Computed values

Y4FeGa12 (Im-3m) was studied in DFT-r2SCAN, where its formation energy equals -0.55 eV per atom.

Within DFT-r2SCAN, Ta2CrFe3 (R-3m) is found to have a density of states at the Fermi energy including spin-orbit interaction of 0.75 per eV per atom and a cohesive energy including spin-orbit coupling of 5.43 eV per atom.